Formula & Symmetry & System & Functional & Calculated minimum direct band gap [eV] \\
\hline
Sn2TiS6 & - & two-dimensional structure & HSE06 hybrid DFT & 1.543 \\
germanium telluride & - & two-dimensional structure, strained +0.5% along both in-plane axes & r2SCAN meta-GGA & 1.056 \\
SrPbPI & - & sheet & PBE0@PBE & 2.390 \\
Zn2GeHfO6 & R3 & under biaxial strain of +1.6% in the (0001) plane, other dimensions fixed & HSE06 hybrid DFT & 4.491 \\